Computed values

## amorphous InGaZnO4 (cooled at 270 K/ps), O atom (neighbours Ga at 1.85 Å (which has 4 O), In at 2.11 Å (5 O), In at 2.13 Å (5 O); 2.42 Å from the defect) at an O vacancy (charge +2; the missing O was bonded to 1 In, 1 Ga and 2 Zn; nearest metals Ga at 2.2 Å, In at 2.4 Å, Zn at 2.7 Å, Zn at 2.9 Å and Ga at 3.3 Å), 1 eV broadening, energy scale calibrated to ZnO's measured peak
LAK with a full core hole on r2SCAN geometries results
remark: not checked against measurements; a learned potential made the glass
cross section at the 1st of 3 maxima in the O K-edge NEXAFS spectrum: 0.95 Mb
O K-edge absorption cross section at the 2nd of 3 peaks: 0.77 Mb
O K-edge NEXAFS cross section at the 3rd of 3 maxima: 0.80 Mb

## pristine tungsten (110) substrate, Cl atom (in Cl3Ti; bonded to Ti, and to W of the surface; one of 2 alike) of the adsorbed product of the step TiCl4 → TiCl3* + Cl*, areal coverage of 0.88 per square nanometer
r2SCAN+rVV10 results
remark: the product may have lower forms
interatomic distance between bonded Cl and Ti atoms: 2.34 Å
Cl–W bond length to the surface: 2.52 Å
height above the topmost non-hydrogen atom of the adsorbate-free surface: 2.6 Å

## HfSiO₄ (I4₁/amd), Si–N complex (Si_Hf–N_O), charge -2, spin 1/2, about C1 symmetry, nucleus: O with 2 Si at 1.64 to 1.77 Å and 1 Hf at 2.31 Å, 1.77 Å from the atom with the most spin
r2SCAN on HSE06 geometries results
electric quadrupole interaction constant eQV_zz/h of O-17: -4.40 MHz
net spin within the atom's Voronoi cell: 0.050 electrons

## amorphous Al2O3 on amorphous In3GaZn2O8, added S atom (bonded to 4 Al at 2.33 to 2.45 Å; 0.4 Å into the amorphous Al2O3 from the interface) at an O vacancy with added S (charge 0; 0.4 Å into the amorphous Al2O3 from the interface) in a stack
PBEsol ΔSCF on HSE06 geometries results
remark: atoms' shifts narrowly missed their lab check; one small model of the interface; includes a wider rearrangement of the stack
core-level S 2p3/2 binding energy (on a scale that puts the mean O 1s line of the amorphous Al2O3 at 531 eV, calibrated to one measured line of each element): 160.74 eV

## amorphous HfO₂ (6.7 OH per nm²) after substitution of Cl for OH at 1.7 per nm², recoil ejection of HfCl from the surface, HfCl (bridging ligands included) given a 13.71 eV kick normal to and out of the surface, 6 Hf-O and 1 Cl-Hf bonds to the surface, Hf lying 3.57 Å below the top atom, 1.19 nm² lateral cell, 0 K, one MD run, desorbing fragment = kicked atoms with retained ligands, minus any fragments that broke loose
r2SCAN molecular dynamics results
remark: may be off, as the trajectory didn't conserve energy well; a learned potential made the glass
spin moment integrated in the departing fragment's atomic spheres at 14.8 fs: 0.00 μB
spin moment integrated in the departing fragment's atomic spheres at 32.8 fs: 0.00 μB
spin moment integrated in the departing fragment's atomic spheres at 53.8 fs: 0.00 μB
spin moment integrated in the departing fragment's atomic spheres at 80.8 fs: 0.00 μB
spin moment integrated in the departing fragment's atomic spheres at 112.3 fs: 0.00 μB
spin moment integrated in the departing fragment's atomic spheres at 148.3 fs: 0.00 μB

## formation of CoH(SiH₃)₂(PF₃)₃ from CoH(PF₃)₃ and Si₂H₆ by gas-phase oxidative addition
transition-state theory with Eckart tunneling on PW6B95-D3(BJ)//ωB97X-D3(BJ) results
remark: the same calculation in ωB97M-V missed its lab check on rates; overstated, as the saddle lies below the reactants; may be far slower at low pressure
log10(k_∞/cm³ molecule⁻¹ s⁻¹) at 100 °C: -11.9
log10(k_∞/cm³ molecule⁻¹ s⁻¹) at 200 °C: -12.6
log10(k_∞/cm³ molecule⁻¹ s⁻¹) at 300 °C: -13.1
log10(k_∞/cm³ molecule⁻¹ s⁻¹) at 400 °C: -13.3

## a bilayer of GaSe-type GaInS2 (S-Ga-In-S from the bottom) on SnSe2 in AbC AccA stacking, sites lettered from the bottom, anions in capitals, strained to a common lattice
optB86b-vdW results
remark: not checked against measurements; sensitive to the choice of valence shells
interlayer distance between facing atomic planes: 3.111 Å

## bare Pt(111), N atom (in H3N2; bonded to H and N, and to 2 Pt of the surface) of the adsorbed product of the step N2H4 → NHNH2* + H* (N2H4 dissociates at a bond to H), coverage 0.94 per nm²
r2SCAN ΔSCF on r2SCAN+rVV10 geometries results
remark: not checked against measurements; the program warned about the relaxation's electronic state; the product may have lower forms
work-function-corrected N 1s BE shift (adsorbate-free surface Φ added) relative to N bonded to 2 H and N in gas-phase N₂H₄: -0.66 eV
initial-state part of the N 1s XPS chemical shift relative to nitrogen with 2 H and one N as bonded neighbors in N₂H₄ vapor (work function of the surface before adsorption added): 3.92 eV
final-state contribution ΔE_final to the N 1s BE shift from N bonded to 2 H and N in gaseous N₂H₄ (vacuum-referenced by adding the adsorbate-free surface's work function): -4.58 eV

## wurtzite GaN (P63mc), Mn on Ga's site next to Zn on Ga's site, charge +1, spin 1, about Cs symmetry, nucleus: Ga with 4 N at 1.92 to 2.03 Å, 3.2 Å from the atom with the most spin, mean of 2 alike
PBEsol on HSE06 geometries results
⁶⁹Ga quadrupolar coupling constant C_Q: 24.4 MHz
net spin within the atom's Voronoi cell: 0.010 electrons

## hydroxylated (1̄11) surface of monoclinic ZrO₂ with 4.5 bridging OH groups per nm², C atom (bonded to 3 H and C; one of 3 alike) of intact adsorbed (3-aminopropyl)triethoxysilane, areal coverage of 0.75 per square nanometer
r2SCAN on r2SCAN+rVV10 geometries results
remark: a bond of the surface opens
C Bader charge (ground state): 0.00 e
Bader charge on core-ionised C, counting the hole's positive charge: -1.14 e
increase in the adsorbate's Bader electron population with the core hole (an overestimate of the charge transfer): 0.08
spread of the C 1s initial-state shifts across like atoms (highest minus lowest): 0.41 eV

## Si (Fd3̄m), undissociated screw dislocation with interstitial Mn at its core,, Burgers vector 1/2⟨110⟩, line along ⟨110⟩, core structure: glide set, reconstructed with a double period, one defect per 15.4 Å of line
r2SCAN meta-GGA results
remark: this method missed its lab check; the clean core has a lower form, which was corrected for
defect–dislocation interaction energy at defect charge q = +1, with attraction counted as positive: 0.77 eV
defect–dislocation interaction energy at defect charge q = 0, with attraction counted as positive: 0.74 eV

## T-phase (P4mm) PbZr₀.₅Ti₀.₅O₃ (001) layer between two grounded Cr (001) contacts, 16 cation planes thick, ending in (Zr,Ti)O2 below and PbO above, ordered alloy, bcc Cr strained to fit the film, abrupt single-domain model, at the top electrode
PBEsol on r2SCAN+rVV10 geometries results
remark: the same calculation in r2SCAN+rVV10 missed its lab check; sensitive to spin; a band edge may be pinned at the Fermi level; carriers spilled into the film in r2SCAN+rVV10, so barriers and fields reflect a pinned band edge, not the interface; electrons in the film probably pin an interface's barrier; includes any change in the interface's bonding
Φ_n(P away from electrode) − Φ_n(P toward electrode): -0.08 eV

## beta-Ga₂O₃, Zn–Mg complex (Zn_Ga–Mg_Ga), charge -1, spin 1/2, on the Ga site with 4 O at a mean 1.84 Å and the Ga site with 6 O at a mean 2.00 Å, about C1 symmetry, nucleus: O with 1 Ga at 1.88 Å, 1 Zn at 1.99 Å and 1 Mg at 2.07 Å, with the most spin
PBEsol on HSE06 geometries results
isotropic ¹⁷O hyperfine constant A_iso: -27.8 MHz
electron–nuclear dipolar coupling constant T for ¹⁷O (A∥ = A_iso + 2T): -84.5 MHz
electric quadrupole interaction constant eQV_zz/h of O-17: -6.46 MHz
net spin within the atom's Voronoi cell: 0.557 electrons

## initially bare cubic TaN(100), then modified (N replaced by O: 5.2 per nm²), recoil ejection of N from the surface, kick along the outward normal to the N atom, which has 4 N-Ta bonds to the surface and lies 2.38 Å below the highest atom, 0.77 nm² cell at 0 K
r2SCAN molecular dynamics results
remark: not checked against measurements; r2SCAN probably overstates the slab's magnetism
estimated final outward KE of ejected N following a recoil of 11.41 eV: 0.67 eV
estimated final outward KE of ejected N following a recoil of 12.43 eV: 1.71 eV

## surface-hydroxylated α-Al₂O₃(0001) with bridge-bonded OH at an areal density of 15.3 nm⁻², band of the O-H stretch of hydrogen-bonded OH bonded to two Al and Ru (one mode per cell) at the reacting site after the step Ru(chd)(CO)3 → Ru(chd)(CO)2* + CO (chd = 1,3-cyclohexadiene), 1.4 nm² surface cell
rev-vdW-DF2 results
remark: such values missed their lab check in r2SCAN+rVV10; the product may have lower forms
ω_harm: 3303 cm^-1

## α-cristobalite SiO₂(101) slab terminated by 4.9 single Si–OH groups per nm² of surface, etch step (*NH)SiF(CH3)2 + H2O(g) → *NH2 + SiF(CH3)2(OH)(g) (H2O breaking the last Si-N back bond), cell area 1.63 nm²
transition-state theory on HSE06-D3(BJ)//r2SCAN+rVV10 results
remark: r2SCAN+rVV10 missed its lab check on barriers
base-10 logarithm of the reaction rate in s⁻¹ per unoccupied site, starting from the gaseous reactant at 1 Torr and 25 °C: -9.1
base-10 logarithm of the reaction rate in s⁻¹ per unoccupied site, starting from the gaseous reactant at 1 Torr and 250 °C: -4.2
base-10 logarithm of the reaction rate in s⁻¹ per unoccupied site, starting from the gaseous reactant at 1 Torr and 600 °C: -1.5
common logarithm of the rate coefficient in s⁻¹ for crossing the barrier from the adsorbed state at 25 °C: -6.2
common logarithm of the rate coefficient in s⁻¹ for crossing the barrier from the adsorbed state at 250 °C: 1.9
common logarithm of the rate coefficient in s⁻¹ for crossing the barrier from the adsorbed state at 600 °C: 6.3

## an O vacancy near the interface of amorphous ZrO2 on amorphous SiO2, 4.1 Å into the amorphous SiO2 from interface 2, at a site bonded to 2 Si
HSE06 hybrid DFT results
remark: one site in one model; a metastable level; not converged with the cell's size; this method missed its lab check
E − E_V of amorphous ZrO₂ for the vertical +2 → +1 transition: 5.23 eV
Franck-Condon relaxation energy in charge state +1 after the vertical transition from +2: 2.15 eV
E − E_V of amorphous ZrO₂ for the vertical +1 → +2 transition: 0.79 eV
Franck-Condon relaxation energy in charge state +2 after the vertical transition from +1: 2.29 eV
1D configuration coordinate offset ΔQ, charge states +2/+1: 3.8 amu^½ Å

## Ge(100)-(2×1) surface made up of H–Ge–Ge–OH dimers with all OH groups on one side of the row, band of the O-H stretch of weakly hydrogen-bonded OH bonded to Ge (2 modes per cell) at the reacting site after the step O-H* + SiMe3(NMe2) → O-SiMe3* + HNMe2, 1.3 nm² surface cell
r2SCAN+rVV10 results
remark: not checked against measurements; the product may have lower forms
infrared band strength per cell for out-of-plane polarisation: 20 km/mol

## hafnium zirconium oxide (HfZrO₄) (Pc), W on the Hf site, polar orthorhombic phase, Hf and Zr in alternate (001) planes, charge 0, spin 1, about C1 symmetry, nucleus: Zr with 7 O at 2.04 to 2.26 Å, 3.44 Å from the atom with the most spin
DD-PBE0 on HSE06 geometries results
remark: hardly checked against measurements for such a metal; the isotropic part lacks core polarization
anisotropic component (A∥ − A_iso)/2 of the ⁹¹Zr hyperfine tensor: -0.33 MHz

## amorphous In-Ga-Zn oxide (In:Ga:Zn = 1:3:6), Zn atom (bonded to 4 O; 3.84 Å from the defect) at an O vacancy (charge 0; the missing O was bonded to 1 In, 1 Ga and 2 Zn; nearest metals In at 1.6 Å, Ga at 1.9 Å, Zn at 2.1 Å, Zn at 2.1 Å and Zn at 3.5 Å)
LAK on r2SCAN geometries results
remark: such values missed their lab check; a learned potential made the glass
⁶⁷Zn quadrupolar coupling constant C_Q: 17.2 MHz

## pristine Ru(0001) slab, band of the C-H stretch of CH3 bonded to two Ru (the higher in wavenumber of 2 such; one mode per cell) at the reacting site after the step AlMe3 → AlMe2* + Me*, 1.0 nm² surface cell
rev-vdW-DF2 results
remark: such values missed their lab check in r2SCAN+rVV10; the product may have lower forms
ω_harm: 2894 cm^-1

## the aqueous conversion of [Ag(NO3)2(H2O)2]⁻ (roughly seesaw, singlet, ligand bound by 2 O) to [Ag(NO3)2(H2O)]⁻ (seesaw, singlet, ligand bound by 3 O), balanced by liquid water; ligand, in any protonation state: nitrate
LC-ωPBE-D3(BJ)/SMD//B3LYP-D4 with no outer waters results
remark: not checked against measurements
standard Gibbs free energy change at 25 °C: -13.7 kJ/mol

## a bilayer of MoSSe (S-Mo-Se from the bottom) on MoSSe (Se-Mo-S from the bottom) midway between AbA BcB and AbA CaC stacking, under a vertical pressure of 4 GPa, sites lettered from the bottom, anions in capitals
rev-vdW-DF2 results
remark: not checked against measurements; sensitive to the choice of valence shells
enthalpy relative to AbA BcB stacking: 41.46 meV per unit cell
interlayer distance between facing atomic planes: 2.759 Å

## CH2CCH2 adsorbed on Si-terminated NiSi2(111) precovered with 5.2 CH3 per nm², 1.15 nm² cell
RPBE//rev-vdW-DF2 results
remark: the same calculation in rev-vdW-DF2 missed its lab check on clean surfaces
adsorption energy, with more negative values meaning stronger binding: -0.38 eV
adsorption energy penalty vs. the clean surface (positive = weaker binding): 0.79 eV

## 4H-SiC/SiO₂ heterostructure formed on the polar faces, O atom (bonded to 2 Si at 1.64 Å with an angle of 123°; 2.6 Å from the defect's centre; 1.7 Å into the amorphous SiO2 from the interface at the C face (000-1) of 4H-SiC) at an O vacancy (charge 0; 4.3 Å into the amorphous SiO2 from the interface at the C face (000-1) of 4H-SiC) in a stack
PBEsol ΔSCF on HSE06 geometries results
remark: atoms' shifts narrowly missed their lab check; one small model of the interface
ΔE_B(O 1s) relative to the same atom in the defect-free system: 0.13 eV
O 1s core-level shift in the initial-state approximation, with respect to the same atom in the absence of the defect: 0.23 eV
contribution of final-state screening to the oxygen 1s XPS shift compared with the same atom without the defect: -0.10 eV

## quartz-type GeO₂, Pd on the Ge site
r2SCAN meta-GGA results
palladium Bader net charge at a total defect charge of -4: 0.59 e

## gaseous SiHFClI, name: chlorofluoroiodosilane
binary-encounter-Bethe (BEB) theory on G0W0 levels//ωB97X-D3(BJ) results
remark: this method missed its lab check
σ_max (total electron-impact ionization): 12.3 Å²

## N/Mo(211) with 4.1 N atoms nm⁻² adsorbed on the originally clean surface, removal of one surface atom as Mo(g), 0.97 nm² supercell
RPBE//r2SCAN+rVV10 results
remark: not checked against measurements; a rebuilt layer, which a real surface needn't reach; an upper bound; r2SCAN+rVV10's magnetism here may be an artefact
minimum removal energy over the sites sampled, any ligands coming from the surface: 6.37 eV

## Ta2AlC (P63/mmc), interstitial Rh
r2SCAN meta-GGA results
atomic magnetic moment of rhodium: 0 μB
relaxation volume ΔV_rel: 13.1 Å3
nearest Rh–Al separation: 2.25 Å
nearest Rh–Ta separation: 2.84 Å

## barium fluoride (BaF₂) (Fm3̄m), fluorite structure, (001)[110] shear, other stress components relaxed
r2SCAN meta-GGA results
remark: not checked against measurements; in r2SCAN an instability sets in before the peak
shear strain (engineering) at peak stress: 28 %

## non-crystalline In-Zn oxide of metal composition In:Zn = 1:5, In atom (bonded to 5 O and 1 H; to 6 O without the defect; 2.21 Å from the defect) at an O vacancy holding one H (charge +1; as H on metal; the missing O was bonded to 2 In and 2 Zn; nearest metals Zn at 1.9 Å, In at 2.2 Å, In at 2.4 Å, Zn at 2.7 Å and Zn at 3.6 Å)
r2SCAN meta-GGA results
remark: not checked against measurements; a learned potential made the glass; without the cell's charged background, about 0.2 eV higher per unit of positive charge; with the core hole its sign may differ
initial-state In 1s core-level shift (CLS) from the mean In binding energy in the defect-free film: 0.48 eV
In 1s BE shift (initial state only, same atom, defective minus pristine): 0.26 eV

## reaction Ir(MeCp)(chd)* → Ir(cyclo[C(CH2)CHCHCHCH])(chd)* + H* on Ir(211) precovered with 7.7 CO per nm², 1.82 nm² cell, chd: 1,3-cyclohexadiene
optB88-vdW//rev-vdW-DF2 results
remark: the same calculation in rev-vdW-DF2 missed its lab check on clean surfaces' barriers; any barrier to entering the layer is left out
transition-state level on the energy profile, with the gas-phase reactant as zero: -0.99 eV